Relaxed structures from a DFT study of Y on Ga's site at the threading edge (a-type) dislocation in GaN (P63mc)

They can include metastable forms and reference structures, such as a clean host or a free molecule. Learned potentials proposed many of the starting structures, and made any amorphous part.

The defect in the perfect supercell (Ga335N336Y), relaxed in r2SCAN:
672
Lattice="17.5099 -19.2996 0 20.6935 19.2996 0 0 0 10.3674" pbc="T T T"
N 22.291 -14.701 1.947
N 11.138 -11.945 1.949
N 17.51 -11.939 1.946
N 23.882 -11.944 1.949
N 9.549 -9.19 1.949
N 12.73 -9.184 1.949
N 15.917 -9.184 1.948
N 19.104 -9.184 1.948
N 22.29 -9.184 1.949
N 25.472 -9.188 1.949
N 7.959 -6.435 1.949
N 11.141 -6.43 1.949
N 14.325 -6.43 1.949
N 17.51 -6.429 1.948
N 20.695 -6.429 1.948
N 23.879 -6.43 1.949
N 27.061 -6.433 1.949
N 30.243 -6.436 1.949
N 6.37 -3.68 1.948
N 9.552 -3.676 1.949
N 12.735 -3.674 1.949
N 15.919 -3.674 1.949
N 19.102 -3.674 1.948
N 22.286 -3.674 1.949
N 25.469 -3.675 1.949
N 28.65 -3.677 1.948
N 31.833 -3.681 1.948
N 4.782 -0.923 1.946
N 7.964 -0.919 1.948
N 11.146 -0.918 1.949
N 14.328 -0.918 1.949
N 17.511 -0.918 1.949
N 20.693 -0.918 1.949
N 23.875 -0.918 1.949
N 27.057 -0.919 1.949
N 30.239 -0.92 1.948
N 33.421 -0.924 1.946
N 9.559 1.839 1.949
N 12.739 1.839 1.949
N 15.92 1.838 1.949
N 19.102 1.839 1.949
N 22.283 1.839 1.949
N 25.464 1.839 1.949
N 28.644 1.839 1.949
N 7.965 4.597 1.949
N 11.146 4.596 1.949
N 14.328 4.595 1.949
N 17.511 4.594 1.949
N 20.693 4.594 1.949
N 23.875 4.595 1.949
N 27.057 4.595 1.949
N 30.239 4.597 1.949
N 33.422 4.598 1.947
N 19.102 7.35 1.949
N 22.284 7.35 1.949
N 9.554 7.353 1.949
N 12.736 7.351 1.949
N 15.919 7.35 1.949
N 25.467 7.351 1.949
N 28.649 7.352 1.949
N 11.144 10.108 1.949
N 14.326 10.105 1.949
N 17.51 10.105 1.949
N 20.693 10.105 1.949
N 23.876 10.106 1.949
N 27.06 10.106 1.949
N 15.915 12.858 1.949
N 19.101 12.86 1.949
N 22.285 12.86 1.949
N 25.471 12.859 1.949
N 20.693 15.616 1.947
N 15.918 -14.697 1.953
N 19.102 -14.696 1.953
N 14.318 -11.937 1.951
N 20.702 -11.937 1.951
N 1.598 -0.923 1.953
N 36.605 -0.923 1.953
N 3.19 1.834 1.953
N 6.38 1.841 1.951
N 31.823 1.84 1.951
N 35.013 1.834 1.953
N 17.506 15.611 1.951
N 23.881 15.611 1.951
N 17.51 -17.462 2.13
Ga 14.322 -15.621 2.58
Ga 17.51 -15.605 2.64
Ga 20.698 -15.621 2.58
Ga 12.73 -12.863 2.588
Ga 15.915 -12.853 2.586
Ga 19.105 -12.853 2.586
Ga 22.29 -12.863 2.588
Ga 11.14 -10.107 2.587
Ga 14.323 -10.1 2.589
Ga 17.51 -10.101 2.587
Ga 20.697 -10.1 2.588
Ga 23.88 -10.106 2.587
Ga 27.062 -10.109 2.588
Ga 9.551 -7.352 2.588
Ga 25.47 -7.351 2.587
Ga 28.652 -7.354 2.587
Ga 12.733 -7.347 2.588
Ga 15.918 -7.347 2.587
Ga 19.103 -7.347 2.587
Ga 22.287 -7.347 2.588
Ga 4.781 -4.603 2.589
Ga 7.962 -4.597 2.587
Ga 11.144 -4.593 2.588
Ga 14.327 -4.592 2.587
Ga 17.511 -4.592 2.587
Ga 20.694 -4.592 2.587
Ga 23.877 -4.592 2.588
Ga 27.059 -4.595 2.587
Ga 30.241 -4.598 2.587
Ga 3.193 -1.848 2.586
Ga 6.373 -1.841 2.587
Ga 9.555 -1.838 2.587
Ga 12.737 -1.837 2.587
Ga 15.92 -1.836 2.587
Ga 19.102 -1.836 2.587
Ga 22.284 -1.837 2.587
Ga 25.466 -1.837 2.588
Ga 28.648 -1.839 2.587
Ga 31.83 -1.842 2.587
Ga 35.01 -1.849 2.586
Ga 1.609 0.909 2.64
Ga 4.789 0.916 2.586
Ga 7.969 0.918 2.589
Ga 11.149 0.919 2.588
Ga 14.329 0.92 2.588
Ga 17.511 0.92 2.588
Ga 20.693 0.92 2.588
Ga 23.874 0.919 2.588
Ga 27.055 0.919 2.588
Ga 30.234 0.918 2.589
Ga 33.414 0.915 2.586
Ga 36.595 0.909 2.64
Ga 6.373 3.679 2.588
Ga 9.555 3.677 2.587
Ga 12.737 3.676 2.588
Ga 15.919 3.676 2.588
Ga 19.102 3.676 2.588
Ga 22.284 3.676 2.588
Ga 25.466 3.676 2.588
Ga 28.648 3.677 2.587
Ga 31.831 3.678 2.588
Ga 7.963 6.435 2.588
Ga 11.145 6.433 2.588
Ga 14.327 6.432 2.588
Ga 17.51 6.432 2.588
Ga 20.693 6.432 2.588
Ga 23.876 6.432 2.588
Ga 27.058 6.433 2.588
Ga 30.241 6.434 2.588
Ga 12.734 9.188 2.588
Ga 15.918 9.187 2.588
Ga 19.101 9.187 2.588
Ga 22.285 9.187 2.588
Ga 25.468 9.188 2.588
Ga 28.652 9.189 2.588
Ga 14.323 11.942 2.588
Ga 17.509 11.942 2.587
Ga 20.693 11.942 2.588
Ga 23.878 11.943 2.587
Ga 27.063 11.943 2.588
Ga 15.912 14.696 2.589
Ga 19.101 14.698 2.588
Ga 22.286 14.698 2.588
Ga 20.693 17.456 2.58
N 14.32 -15.62 4.533
N 20.7 -15.62 4.533
N 12.731 -12.863 4.541
N 15.915 -12.853 4.537
N 19.105 -12.853 4.537
N 22.289 -12.863 4.541
N 11.141 -10.107 4.54
N 14.324 -10.1 4.541
N 17.51 -10.102 4.54
N 20.697 -10.1 4.54
N 23.879 -10.106 4.54
N 27.061 -10.109 4.54
N 9.552 -7.352 4.54
N 25.469 -7.351 4.54
N 28.651 -7.354 4.54
N 12.734 -7.347 4.541
N 15.918 -7.347 4.54
N 19.102 -7.347 4.54
N 22.287 -7.347 4.54
N 4.781 -4.602 4.541
N 7.962 -4.597 4.54
N 11.144 -4.593 4.54
N 14.327 -4.592 4.54
N 17.511 -4.592 4.54
N 20.694 -4.592 4.54
N 23.877 -4.593 4.54
N 27.059 -4.596 4.54
N 30.241 -4.598 4.54
N 3.193 -1.848 4.537
N 6.373 -1.841 4.54
N 9.555 -1.838 4.54
N 12.737 -1.837 4.54
N 15.919 -1.836 4.54
N 19.102 -1.836 4.54
N 22.284 -1.837 4.54
N 25.466 -1.838 4.54
N 28.648 -1.84 4.54
N 31.83 -1.842 4.54
N 35.01 -1.848 4.537
N 4.789 0.915 4.537
N 7.968 0.918 4.541
N 11.148 0.919 4.54
N 14.329 0.919 4.54
N 17.511 0.92 4.54
N 20.693 0.92 4.54
N 23.874 0.919 4.54
N 27.055 0.918 4.54
N 30.235 0.917 4.541
N 33.414 0.915 4.537
N 6.372 3.678 4.541
N 9.555 3.677 4.54
N 12.737 3.676 4.54
N 15.919 3.676 4.54
N 19.102 3.676 4.54
N 22.284 3.676 4.54
N 25.466 3.676 4.54
N 28.649 3.676 4.54
N 31.831 3.677 4.541
N 7.962 6.435 4.541
N 11.144 6.433 4.54
N 14.327 6.432 4.541
N 17.51 6.432 4.541
N 20.693 6.432 4.541
N 23.876 6.432 4.541
N 27.059 6.433 4.541
N 30.242 6.434 4.541
N 12.734 9.188 4.541
N 15.918 9.188 4.541
N 19.101 9.188 4.541
N 22.285 9.188 4.541
N 25.469 9.188 4.541
N 28.652 9.189 4.541
N 14.323 11.943 4.541
N 17.509 11.943 4.54
N 20.693 11.943 4.541
N 23.878 11.944 4.54
N 27.063 11.944 4.541
N 15.912 14.697 4.541
N 19.1 14.699 4.541
N 22.286 14.699 4.541
N 20.694 17.453 4.533
N 17.51 -15.608 4.592
N 1.606 0.911 4.591
N 36.598 0.911 4.591
Ga 17.51 -17.462 5.209
Ga 15.901 -14.689 5.179
Ga 19.118 -14.688 5.179
Ga 22.291 -14.701 5.179
Ga 11.139 -11.945 5.179
Ga 14.321 -11.938 5.178
Ga 17.51 -11.94 5.179
Ga 20.699 -11.938 5.178
Ga 23.881 -11.944 5.179
Ga 9.549 -9.19 5.179
Ga 12.731 -9.185 5.179
Ga 15.918 -9.184 5.179
Ga 19.103 -9.184 5.179
Ga 22.289 -9.184 5.179
Ga 25.471 -9.188 5.179
Ga 7.96 -6.435 5.179
Ga 11.142 -6.431 5.179
Ga 14.326 -6.43 5.179
Ga 17.51 -6.429 5.179
Ga 20.695 -6.429 5.179
Ga 23.879 -6.43 5.179
Ga 27.061 -6.433 5.179
Ga 30.243 -6.436 5.179
Ga 6.371 -3.679 5.179
Ga 9.553 -3.676 5.179
Ga 12.736 -3.674 5.179
Ga 15.919 -3.674 5.179
Ga 19.102 -3.674 5.179
Ga 22.285 -3.674 5.179
Ga 25.468 -3.675 5.179
Ga 28.65 -3.677 5.179
Ga 31.832 -3.68 5.179
Ga 1.597 -0.942 5.179
Ga 4.781 -0.922 5.179
Ga 7.964 -0.92 5.179
Ga 11.146 -0.919 5.179
Ga 14.328 -0.918 5.179
Ga 17.511 -0.918 5.179
Ga 20.693 -0.918 5.179
Ga 23.875 -0.918 5.179
Ga 27.057 -0.919 5.179
Ga 30.239 -0.921 5.179
Ga 33.422 -0.923 5.179
Ga 36.606 -0.942 5.179
Ga 3.206 1.845 5.179
Ga 6.378 1.839 5.178
Ga 9.558 1.839 5.179
Ga 12.739 1.839 5.179
Ga 15.92 1.839 5.179
Ga 19.102 1.838 5.179
Ga 22.283 1.838 5.179
Ga 25.465 1.838 5.179
Ga 28.645 1.838 5.179
Ga 31.825 1.838 5.178
Ga 34.998 1.844 5.179
Ga 7.964 4.597 5.179
Ga 11.146 4.596 5.179
Ga 14.328 4.595 5.179
Ga 17.511 4.595 5.179
Ga 20.693 4.594 5.179
Ga 23.875 4.595 5.179
Ga 27.057 4.595 5.179
Ga 30.24 4.596 5.179
Ga 33.422 4.598 5.179
Ga 9.553 7.353 5.179
Ga 12.736 7.351 5.179
Ga 15.919 7.35 5.179
Ga 19.101 7.35 5.179
Ga 22.284 7.35 5.179
Ga 25.467 7.351 5.179
Ga 28.65 7.352 5.179
Ga 11.143 10.109 5.179
Ga 14.325 10.106 5.179
Ga 17.509 10.106 5.179
Ga 20.693 10.106 5.179
Ga 23.877 10.106 5.179
Ga 27.06 10.107 5.179
Ga 15.915 12.86 5.179
Ga 19.101 12.861 5.179
Ga 22.286 12.861 5.179
Ga 25.471 12.86 5.179
Ga 17.505 15.613 5.178
Ga 20.693 15.617 5.179
Ga 23.882 15.614 5.178
N 15.892 -14.681 7.121
N 19.128 -14.681 7.121
N 22.294 -14.699 7.134
N 11.137 -11.944 7.132
N 14.316 -11.934 7.13
N 17.51 -11.94 7.133
N 20.704 -11.934 7.13
N 23.883 -11.943 7.132
N 9.548 -9.189 7.132
N 12.729 -9.183 7.131
N 15.917 -9.184 7.132
N 19.104 -9.184 7.132
N 22.291 -9.182 7.131
N 25.472 -9.188 7.132
N 7.959 -6.435 7.132
N 11.141 -6.43 7.132
N 14.326 -6.429 7.132
N 17.51 -6.429 7.132
N 20.695 -6.429 7.132
N 23.88 -6.429 7.132
N 27.061 -6.433 7.132
N 30.243 -6.436 7.132
N 6.37 -3.68 7.132
N 9.552 -3.676 7.132
N 12.735 -3.674 7.132
N 15.919 -3.674 7.132
N 19.102 -3.673 7.132
N 22.286 -3.674 7.132
N 25.469 -3.675 7.132
N 28.65 -3.677 7.132
N 31.832 -3.681 7.132
N 1.598 -0.954 7.121
N 36.605 -0.954 7.121
N 4.781 -0.922 7.134
N 7.965 -0.92 7.132
N 11.146 -0.918 7.132
N 14.328 -0.918 7.132
N 17.511 -0.918 7.132
N 20.693 -0.918 7.132
N 23.875 -0.918 7.132
N 27.057 -0.919 7.132
N 30.238 -0.921 7.132
N 33.422 -0.923 7.133
N 3.217 1.849 7.121
N 6.384 1.84 7.13
N 9.56 1.84 7.131
N 12.74 1.839 7.132
N 15.92 1.839 7.132
N 19.102 1.838 7.132
N 22.283 1.839 7.132
N 25.464 1.839 7.132
N 28.643 1.839 7.131
N 31.82 1.839 7.13
N 34.987 1.849 7.121
N 7.966 4.598 7.132
N 11.147 4.596 7.132
N 14.329 4.595 7.132
N 17.511 4.594 7.132
N 20.693 4.594 7.132
N 23.875 4.595 7.132
N 27.056 4.595 7.132
N 30.237 4.597 7.132
N 33.419 4.6 7.134
N 15.919 7.35 7.132
N 19.102 7.35 7.132
N 22.284 7.35 7.132
N 9.555 7.354 7.132
N 12.736 7.351 7.132
N 25.467 7.351 7.132
N 28.649 7.352 7.132
N 11.144 10.109 7.132
N 14.326 10.105 7.132
N 17.509 10.104 7.132
N 20.693 10.104 7.132
N 23.877 10.105 7.132
N 27.06 10.106 7.132
N 15.915 12.857 7.132
N 19.101 12.858 7.132
N 22.286 12.859 7.132
N 25.471 12.858 7.132
N 17.503 15.607 7.13
N 20.693 15.613 7.134
N 23.883 15.608 7.13
N 17.51 -17.462 7.211
Ga 17.51 -15.554 7.734
Ga 1.652 0.884 7.734
Ga 36.551 0.884 7.734
Ga 14.318 -15.619 7.774
Ga 20.702 -15.619 7.774
Ga 12.729 -12.861 7.77
Ga 22.291 -12.86 7.77
Ga 15.909 -12.846 7.772
Ga 19.112 -12.846 7.773
Ga 11.14 -10.106 7.771
Ga 14.321 -10.098 7.77
Ga 17.51 -10.1 7.771
Ga 20.699 -10.097 7.77
Ga 23.88 -10.105 7.771
Ga 27.062 -10.109 7.771
Ga 9.551 -7.352 7.771
Ga 25.47 -7.35 7.771
Ga 28.651 -7.354 7.771
Ga 12.733 -7.346 7.771
Ga 15.918 -7.346 7.771
Ga 19.103 -7.346 7.771
Ga 22.288 -7.346 7.771
Ga 4.782 -4.606 7.77
Ga 7.962 -4.597 7.771
Ga 11.144 -4.593 7.771
Ga 14.327 -4.592 7.771
Ga 17.511 -4.591 7.771
Ga 20.694 -4.592 7.771
Ga 23.877 -4.592 7.771
Ga 27.059 -4.595 7.771
Ga 30.24 -4.599 7.771
Ga 3.196 -1.857 7.773
Ga 35.007 -1.857 7.773
Ga 6.375 -1.842 7.771
Ga 9.556 -1.838 7.771
Ga 12.737 -1.837 7.771
Ga 15.92 -1.836 7.771
Ga 19.102 -1.836 7.771
Ga 22.284 -1.836 7.771
Ga 25.466 -1.838 7.771
Ga 28.647 -1.84 7.771
Ga 31.828 -1.843 7.771
Ga 4.798 0.917 7.773
Ga 7.972 0.919 7.77
Ga 11.15 0.919 7.771
Ga 14.33 0.92 7.771
Ga 17.511 0.92 7.771
Ga 20.692 0.92 7.771
Ga 23.874 0.919 7.771
Ga 27.054 0.919 7.771
Ga 30.231 0.918 7.77
Ga 33.406 0.917 7.773
Ga 6.375 3.678 7.77
Ga 9.556 3.677 7.771
Ga 12.738 3.676 7.771
Ga 15.92 3.676 7.771
Ga 19.102 3.676 7.771
Ga 22.284 3.676 7.771
Ga 25.465 3.676 7.771
Ga 28.647 3.676 7.771
Ga 31.828 3.677 7.77
Ga 7.963 6.435 7.771
Ga 11.145 6.433 7.771
Ga 14.327 6.432 7.771
Ga 17.51 6.431 7.771
Ga 20.693 6.431 7.771
Ga 23.875 6.432 7.771
Ga 27.058 6.433 7.771
Ga 30.241 6.434 7.771
Ga 12.734 9.188 7.771
Ga 15.918 9.187 7.771
Ga 19.101 9.187 7.771
Ga 22.285 9.187 7.771
Ga 25.468 9.188 7.771
Ga 28.652 9.189 7.771
Ga 14.323 11.941 7.771
Ga 17.508 11.942 7.771
Ga 20.693 11.942 7.771
Ga 23.878 11.942 7.771
Ga 27.063 11.942 7.771
Ga 15.911 14.693 7.77
Ga 19.099 14.696 7.77
Ga 22.288 14.696 7.77
Ga 20.694 17.451 7.774
N 14.326 -15.624 9.732
N 20.694 -15.623 9.732
N 17.51 -15.376 9.651
N 12.728 -12.86 9.724
N 22.293 -12.859 9.724
N 15.892 -12.804 9.724
N 19.128 -12.804 9.724
N 11.14 -10.106 9.724
N 14.316 -10.084 9.723
N 17.51 -10.088 9.723
N 20.704 -10.084 9.723
N 23.881 -10.105 9.724
N 27.062 -10.109 9.724
N 9.552 -7.352 9.724
N 25.469 -7.35 9.724
N 28.65 -7.355 9.724
N 12.732 -7.342 9.724
N 15.918 -7.342 9.724
N 19.103 -7.342 9.724
N 22.289 -7.341 9.724
N 4.791 -4.617 9.723
N 7.966 -4.6 9.724
N 11.145 -4.592 9.724
N 14.328 -4.59 9.724
N 17.511 -4.59 9.724
N 20.694 -4.59 9.724
N 23.877 -4.591 9.724
N 27.057 -4.596 9.724
N 30.237 -4.601 9.724
N 3.224 -1.892 9.724
N 34.979 -1.893 9.724
N 6.385 -1.848 9.723
N 9.56 -1.84 9.724
N 12.739 -1.837 9.724
N 15.92 -1.836 9.724
N 19.102 -1.836 9.724
N 22.284 -1.836 9.724
N 25.465 -1.838 9.724
N 28.643 -1.841 9.724
N 31.818 -1.849 9.723
N 1.806 0.795 9.651
N 36.397 0.794 9.651
N 4.842 0.91 9.724
N 7.986 0.916 9.723
N 11.154 0.919 9.724
N 14.331 0.919 9.724
N 17.511 0.92 9.724
N 20.692 0.92 9.724
N 23.872 0.919 9.724
N 27.049 0.918 9.724
N 30.217 0.916 9.723
N 33.361 0.91 9.724
N 6.377 3.679 9.724
N 9.557 3.677 9.724
N 12.738 3.676 9.724
N 15.92 3.676 9.724
N 19.102 3.676 9.724
N 22.283 3.676 9.724
N 25.465 3.676 9.724
N 28.646 3.677 9.724
N 31.827 3.678 9.724
N 7.965 6.436 9.724
N 11.145 6.433 9.724
N 14.327 6.432 9.724
N 17.51 6.431 9.724
N 20.693 6.431 9.724
N 23.875 6.432 9.724
N 27.058 6.433 9.724
N 30.239 6.435 9.724
N 12.733 9.187 9.724
N 15.917 9.187 9.724
N 19.101 9.186 9.724
N 22.285 9.186 9.724
N 25.468 9.187 9.724
N 28.652 9.188 9.724
N 14.32 11.938 9.724
N 17.508 11.941 9.725
N 20.693 11.94 9.724
N 23.878 11.941 9.724
N 27.066 11.939 9.724
N 15.902 14.682 9.723
N 19.099 14.694 9.724
N 22.287 14.694 9.724
N 20.694 17.46 9.732
Y 17.51 -17.462 10.292
Ga 22.294 -14.699 10.362
Ga 15.896 -14.63 10.36
Ga 19.124 -14.63 10.36
Ga 11.136 -11.944 10.363
Ga 14.305 -11.915 10.365
Ga 17.51 -11.925 10.359
Ga 20.715 -11.915 10.365
Ga 23.885 -11.943 10.363
Ga 9.548 -9.19 10.363
Ga 12.726 -9.177 10.363
Ga 15.915 -9.178 10.362
Ga 19.105 -9.178 10.362
Ga 22.294 -9.176 10.363
Ga 25.472 -9.188 10.363
Ga 7.961 -6.436 10.363
Ga 11.141 -6.429 10.363
Ga 14.325 -6.427 10.363
Ga 17.511 -6.427 10.363
Ga 20.696 -6.427 10.363
Ga 23.88 -6.427 10.363
Ga 27.06 -6.433 10.363
Ga 30.241 -6.438 10.363
Ga 6.375 -3.684 10.362
Ga 9.554 -3.676 10.363
Ga 12.736 -3.674 10.363
Ga 15.919 -3.673 10.363
Ga 19.102 -3.673 10.363
Ga 22.285 -3.673 10.363
Ga 25.468 -3.674 10.363
Ga 28.648 -3.678 10.363
Ga 31.828 -3.685 10.362
Ga 1.645 -0.976 10.36
Ga 36.558 -0.976 10.36
Ga 4.795 -0.93 10.359
Ga 7.97 -0.921 10.362
Ga 11.149 -0.919 10.363
Ga 14.329 -0.918 10.363
Ga 17.511 -0.917 10.363
Ga 20.693 -0.917 10.363
Ga 23.874 -0.918 10.363
Ga 27.055 -0.919 10.363
Ga 30.233 -0.922 10.362
Ga 33.408 -0.931 10.359
Ga 3.259 1.82 10.36
Ga 6.406 1.841 10.365
Ga 9.568 1.839 10.363
Ga 12.742 1.839 10.363
Ga 15.921 1.839 10.363
Ga 19.102 1.839 10.363
Ga 22.282 1.839 10.363
Ga 25.461 1.839 10.363
Ga 28.636 1.839 10.363
Ga 31.797 1.84 10.366
Ga 34.944 1.82 10.36
Ga 7.967 4.599 10.363
Ga 11.148 4.596 10.363
Ga 14.329 4.595 10.363
Ga 17.511 4.594 10.363
Ga 20.693 4.594 10.363
Ga 23.874 4.595 10.363
Ga 27.056 4.596 10.363
Ga 30.237 4.598 10.363
Ga 33.419 4.6 10.362
Ga 15.919 7.35 10.363
Ga 19.101 7.349 10.363
Ga 22.284 7.35 10.363
Ga 9.555 7.354 10.363
Ga 12.736 7.35 10.363
Ga 25.466 7.35 10.363
Ga 28.649 7.352 10.363
Ga 11.143 10.108 10.363
Ga 14.324 10.103 10.363
Ga 17.509 10.104 10.363
Ga 20.693 10.103 10.363
Ga 23.876 10.104 10.363
Ga 27.061 10.104 10.363
Ga 15.911 12.851 10.364
Ga 19.102 12.857 10.363
Ga 22.285 12.857 10.363
Ga 25.475 12.852 10.363
Ga 17.493 15.588 10.366
Ga 20.693 15.613 10.362
Ga 23.894 15.588 10.365
